At the LDA level, a sheet of cuprous iodide (space group No. 156) (3 layers) shows an energy of cleavage of 0.15 J m-2. According to PBE+D3, a sheet of MgZnCl4 (space group C2/m) (1 layer) has an energy of cleavage of 0.20 J m-2. According to PBE+D3(BJ), a sheet of Sb$_{4}$SSe$_{2}$Te$_{3}$ (space group No. 8) (3 layers) has an energy of cleavage of 0.43 J m-2. At the PET-OMAD-S+D3(BJ) (machine-learned potential) level, a sheet of WS2 (space group P63/mmc) (5 layers) shows an energy of cleavage of 0.96 J m-2. At the LDA level, a sheet of boron monoarsenide (space group No. 194) (4 layers) shows an energy of cleavage of 0.16 J m-2. At the r2SCAN+D3(BJ) level, a sheet of InSbSTe$_{2}$ (space group No. 160) (1 layer) shows an energy of cleavage of 0.35 J m-2. At the r2SCAN+D3(BJ) level, a sheet of aluminium antimonide (space group No. 166) (1 layer) (remark: doubtful: two programs disagree under rev-vdW-DF2) shows an energy of cleavage of 0.46 J m-2. At the PBE+D3(BJ) level, a sheet of HfZrAs$_{2}$Br$_{2}$ (space group No. 10) (1 layer) shows an energy of cleavage of 0.45 J m-2. At the rev-vdW-DF2 level, a sheet of β-V2O5 (space group P21/m) (1 layer) shows an energy of cleavage of 0.34 J m-2. According to r2SCAN+D3(BJ), a sheet of brucite MgH$_{2}$O$_{2}$ (2 layers) has an energy of cleavage of 0.67 J m-2. According to PBE+D3(BJ), a sheet of ReSTe (space group No. 160) (2 layers) has an energy of cleavage of 0.66 J m-2. At the PET-OMAD-S+D3(BJ) (machine-learned potential) level, a sheet of bismuth(III) telluride (space group No. 166) (2 layers) shows an energy of cleavage of 0.71 J m-2.